elementary step CH2C(C)O* + * → CH2* + CCO* on Ru(0001) by optB88-vdW//rev-vdW-DF2 (remark: the same calculation in rev-vdW-DF2 missed its lab check) => activation energy (E_a) relative to the adsorbed reactant state 0.61 eV
CH3(ads) → CH2(ads) + H(ads) on the Mo(321) surface by r2SCAN+rVV10//rev-vdW-DF2 (remark: the same calculation in rev-vdW-DF2 missed its lab check) => activation energy (E_a) relative to the adsorbed reactant state 0.75 eV